Simulation summary

PBE run on Hf₂Nb₂Mo₂C₅ in Cm, No. 8, point defect W_Mo (site 2 of 2), 25% W doping finished: density of states within about 0.4 eV of the Fermi energy = 0.347 states/eV per atom
PBEsol run on Ti₂SiGe in P2₁/m, No. 11, neutral point defect V_Ti (site 2 of 4), simulation box of 32 atoms finished: density of states within about 0.4 eV of the Fermi energy = 0.511 states/eV per atom
PBE run on In4As3N in P-43m finished: density of states within about 0.4 eV of the Fermi energy = 0.138 states/eV per atom, mixing energy relative to InN and InAs in the F4̄3m structure = 125.8 meV/atom
RPBE+D3 run on Sn2S2SeTe in P3m1, neutral S interstitial, 24-atom cell finished: density of states within about 0.4 eV of the Fermi energy = 0.292 states/eV per atom
PBE+D3 run on Ga4Se3Te3 in Cm finished: density of states within about 0.4 eV of the Fermi energy = 0.252 states/eV per atom
r²SCAN run on Pt₃Te₂Se₂S₂ in P1, No. 1 (remark: doubtful) finished: density of states within about 0.4 eV of the Fermi energy = 0.222 states/eV per atom
r2SCAN+rVV10 run on HfTe₂ (hafnium ditelluride) in P3̄m1, No. 164, point defect In_Hf, 1 of 9 replaced finished: density of states within about 0.4 eV of the Fermi energy = 0.250 states/eV per atom
LDA run on TaWMo2S8 in P3m1 finished: density of states within about 0.4 eV of the Fermi energy = 0.179 states/eV per atom